hexagonal La₄MnOSe₆ (P6₃mc), lanthanum-site hafnium (site 1 of 2), substitution level 1/8
functional: MN15
remark: doubtful
calculated highest occupied to lowest unoccupied eigenvalue gap: 1.603 eV

WMo2Si6 (Fmmm), (010) surface, 7.8 Å film
functional: rev-vdW-DF2
workfunction: 4.6 eV

(100) tetragonal Ag₂Ca₃ surface (P4/mbm), 12.0 Å thick layer
functional: HSE
workfunction: 2.9 eV

monoclinic B₄InSb₅ (Cm)
functional: r²SCAN
density of states within about 0.4 eV of the Fermi energy: 0.090 states/eV per atom